Simulation summary

Q: What does PBE0-D3(BJ) give for the gas-phase reaction GeCl2(PMe3) → GeCl2 + PMe3?
A: The reactant Ge-P distance to the leaving group is 2.477 Å, the total Wiberg-Mayer bond index to the leaving ligand is 0.74, the relaxed force constant of the bond that breaks is 88 N/m, the q$_{Bader}$(leaving ligand) in the reactant is 0.29 e and the unrelaxed electronic dissociation energy is 154 kJ mol⁻¹.